amorphous indium gallium zinc oxide with an atomic ratio of In:Ga:Zn = 4:1:1, O vacancy with one H 4.2 Å away (charge 0; as H on metal; the missing O was bonded to 1 In and 2 Ga; the metals nearest to the vacant site are In at 1.9 Å, Zn at 2.0 Å, In at 2.4 Å, In at 2.5 Å and Ga at 3.4 Å) by hybrid DFT (HSE06) (remark: not checked against measurements; a learned potential made the glass; the structure isn't a minimum in HSE06) → energy above the average of the two neighbouring charge states (positive values indicate a form that is never stable) 1.70 eV
adsorbate-free Pt(111) surface, ordered monolayer of the thiol C2H6S (R-SH → RS* + ½ H2, R = ethyl), 2-molecule cell, 4.28 molecules/nm² by BEEF-vdW on rev-vdW-DF2 geometries (remark: not checked against measurements) → ΔE_rxn per molecule (vs uncoated surface + gas, negative if favourable) -1.13 eV, φ (uncoated substrate) 5.92 eV
CoCp2 adsorbed on Si(111), with one CH3 on each top Si atom, intact molecule, surface coverage 0.87 nm^-2 by r2SCAN+rVV10 (remark: not checked against measurements) → E_ads (negative for stable adsorption) -0.37 eV
amorphous HfO2 with 6.7 OH per nm², F atom (in CHF2; bonded to C, and to Hf of the surface) of reacted CF2 (turned into CHF2 (with H from the slab, on Hf and O)), coverage 0.84 per nm² by r2SCAN ΔSCF on r2SCAN+rVV10 geometries (remark: its lab check passed, but had no case like this; one small patch, and a learned potential made the glass; other products may be lower) → binding energy Eb of the fluorine 1s level with respect to the vacuum level of the surface without adsorbates (calibrated to one measured line) 690.90 eV
single Au adatom on Ni(111) with both in-plane lattice constants reduced by 1.5% by transition-state theory on r2SCAN+rVV10 with RPBE's prefactor (remark: not checked against measurements; only a scale, as the barrier is under 3 kT) → Γ_hop per path in the easiest direction at 100 °C 6.5e+10 s⁻¹, Γ_hop per path in the easiest direction at 250 °C 1.4e+11 s⁻¹, Γ_hop per path in the easiest direction at 400 °C 2.2e+11 s⁻¹
NF3 adsorbed on a free monolayer of WS2, coverage 0.72 per nm², intact by rev-vdW-DF2//r2SCAN+rVV10 (remark: not checked against measurements) → E_ads (negative for stable adsorption) -0.15 eV
N substituting for O, with H added, near the a-HfO2/a-In3GaZn2O8 interface, 0.5 Å into the a-In3GaZn2O8 from interface 1 by hybrid DFT (HSE06) (remark: one site in one model; the passivant doesn't stay bonded at the defect; this method missed its lab check) → a_iso (14N, atom with the most spin, q = +4) 28.2 MHz
α-cristobalite SiO2(101) surface with 4.9 single silanol groups per nm², band of the Si-O stretch of OH bonded to Si (mixed with the bend of OH bonded to Si; motion of the slab's own bonds; the higher in wavenumber of 2 such; one mode per cell) at the reacting site before the step O-MoOCl3* + H2S → O-MoOCl2(SH)* + HCl (earlier: MoOCl4 binds at O-H and loses Cl as HCl), 1.6 nm² surface cell by DFT (PBEsol) (remark: not checked against measurements) → absolute IR intensity A per cell (E-field perpendicular to the surface) 10 km/mol